DFT results

r2SCAN meta-GGA gives the B-doped Σ3 (110) twist grain boundary of bcc W (interstitial, 2.35 solute atoms/nm²) a smallest distance between an boron atom and any tungsten atom of 2.07 angstrom, a Bader charge q_B of the B impurity of -1.30 e and an expansion normal to the boundary relative to the clean boundary of 0.13 angstrom.